Calculations on a Ga atom (bonded to 5 O; to 4 O without the defect; 2.34 Å from the defect) at interstitial H (charge +1; as a hydroxyl; nearest metals Ga at 2.3 Å, Ga at 2.4 Å, Ga at 2.7 Å, Ga at 3.0 Å and Ga at 3.0 Å) in amorphous 1:4:1 indium-gallium-zinc oxide with DFT (r2SCAN) (remark: such values missed their lab check; a learned potential made the glass) yield a ⁷¹Ga quadrupolar coupling constant C_Q of -32.5 MHz and an asymmetry parameter of the nuclear quadrupole interaction of 0.50. With HSE06 on r2SCAN geometries, we obtain for a Ga atom (bonded to 4 O; 3.93 Å from the defect) at interstitial H (charge -1; as a hydroxyl; nearest metals Ga at 2.5 Å, Ga at 2.8 Å, Ga at 2.8 Å, Ga at 2.8 Å and Zn at 3.2 Å) in amorphous ternary oxide containing gallium and zinc in a mole ratio of 5 to 1 (remark: such values missed their lab check; a learned potential made the glass; metals trap two of the electrons) a ⁷¹Ga quadrupolar coupling constant C_Q of 17.3 MHz. With LAK on r2SCAN geometries, we obtain for a Ga atom (bonded to 4 O; 3.23 Å from the defect) at an O vacancy holding one H (charge -1; as H on metal; the missing O was bonded to 1 In and 2 Ga; nearest metals Ga at 1.4 Å, Ga at 1.6 Å, In at 2.4 Å, Ga at 2.9 Å and Ga at 3.4 Å) in amorphous ternary oxide containing indium and gallium in a mole ratio of 1 to 5 (remark: such values missed their lab check; a learned potential made the glass; metals trap two of the electrons, and in HSE06 such forms are almost never as stable as charge +1) a ⁷¹Ga quadrupolar coupling constant C_Q of -13.9 MHz. With DFT (r2SCAN), we obtain for a Ga atom (bonded to 4 O; 3.57 Å from the defect) at an O vacancy holding two H (charge +2; as one H on metal and a hydroxyl; the missing O was bonded to 2 Ga and 1 Zn; nearest metals Zn at 1.7 Å, Ga at 1.8 Å, Ga at 3.0 Å, Ga at 3.1 Å and Ga at 3.6 Å) in amorphous ternary oxide containing gallium and zinc in a mole ratio of 1 to 1 (remark: such values missed their lab check; a learned potential made the glass; includes a lasting rearrangement of the glass) a ⁷¹Ga quadrupolar coupling constant C_Q of -18.5 MHz and an asymmetry parameter of the nuclear quadrupole interaction of 0.78. With LAK on r2SCAN geometries, we obtain for a Ga atom (bonded to 4 O at 1.82 to 1.87 Å) in amorphous ternary oxide containing gallium and zinc in a mole ratio of 2 to 1 (pristine, quenched model 6) (remark: such values missed their lab check; a learned potential made the glass) a ⁷¹Ga quadrupolar coupling constant C_Q of 19.6 MHz.